Within r²SCAN+rVV10, Mn2Sr3O8 (space group No. 166) is found to have a density of 4.74 g/cm3, an energy relative to competing phases of -19 meV per atom and a cohesive energy per atom of 5.33 eV per atom.
Be2AlSbTe2 (space group P63mc) was studied in r²SCAN+rVV10, where its density equals 4.74 g/cm3 and its cohesive energy per atom equals 3.54 eV per atom.
Within r²SCAN+rVV10, Li7BiS2 (space group I4/mmm) is found to have a density of 3.20 g/cm3, an energy relative to competing phases of 54 meV per atom and a cohesive energy per atom of 3.11 eV per atom.
AlPd4BaSi2 (space group No. 123) was studied in r2SCAN meta-GGA, where its density equals 7.05 g/cm3, its cohesive energy per atom equals 4.59 eV per atom and its electronic DOS g(EF) equals 0.466 per eV per atom.